Calculated properties

[RPBE] Mo(Ti) Σ3 (112)/[1-10] symmetric tilt grain boundary, bcc Mo host with Ti at the boundary, areal solute density 1/0.73 nm⁻² (remark: only its sign in r2SCAN was checked against measurements): Rice-Wang change in the work of separation per solute atom (negative if embrittling) (solute at its most stable site on either fracture surface) = -0.13 eV